Within r2SCAN, an In atom (bonded to 6 O; 3.92 Å from the defect) at an O vacancy holding two H (charge +2; as one H on metal and a hydroxyl; the missing O was bonded to 1 In and 2 Ga; nearest metals Ga at 1.9 Å, Ga at 2.1 Å, In at 2.3 Å, Zn at 2.9 Å and Zn at 3.1 Å) in amorphous-phase InGaZnO4 (remark: not checked against measurements; a learned potential made the glass; includes a lasting rearrangement of the glass; without the cell's charged background, about 0.2 eV higher per unit of positive charge; with the core hole its sign may differ) is found to have an initial-state In 1s binding-energy shift (relative to its element's mean in the defect-free film) of -0.34 eV and an initial-state In 1s binding-energy shift (relative to the same atom without the defect) of 0.25 eV.

Within r2SCAN, an In atom (bonded to 5 O; to 4 O without the defect; 2.74 Å from the defect) at interstitial H (charge -1; as a hydroxyl; nearest metals Zn at 2.3 Å, Ga at 2.3 Å, Zn at 2.6 Å, Zn at 2.7 Å and In at 2.7 Å) in amorphous In-Ga-Zn oxide (In:Ga:Zn = 4:2:3) (remark: not checked against measurements; a learned potential made the glass; metals trap two of the electrons, and in HSE06 such forms are almost never as stable as charge +1; without the cell's charged background, about 0.2 eV higher per unit of positive charge; with the core hole its sign may differ) is found to have an initial-state In 1s binding-energy shift (relative to its element's mean in the defect-free film) of -0.15 eV and an initial-state In 1s binding-energy shift (relative to the same atom without the defect) of -0.22 eV.

Within r2SCAN, an In atom (bonded to 6 O; 2.85 Å from the defect) at interstitial H (charge -1; as a hydroxyl; nearest metals In at 2.3 Å, In at 2.6 Å, In at 2.7 Å, In at 2.8 Å and In at 3.0 Å) in amorphous In2O3 (remark: not checked against measurements; a learned potential made the glass; it may ionize in a larger cell; metals trap two of the electrons, and in HSE06 such forms are almost never as stable as charge +1; includes a lasting rearrangement of the glass; without the cell's charged background, about 0.2 eV higher per unit of positive charge; with the core hole its sign may differ) is found to have an initial-state In 1s binding-energy shift (relative to its element's mean in the defect-free film) of -0.05 eV and an initial-state In 1s binding-energy shift (relative to the same atom without the defect) of 0.08 eV.